First-principles data

- P diffusion along the Σ = 9 (114)[1-10] symmetric tilt boundary in body-centered cubic Mo: RPBE (remark: the same calculation in r2SCAN missed its lab check) migration barrier of the P interstitial or interstitialcy (along [1-10]) 1.28 eV, migration barrier of the P interstitial or interstitialcy (along [22-1]) 3.00 eV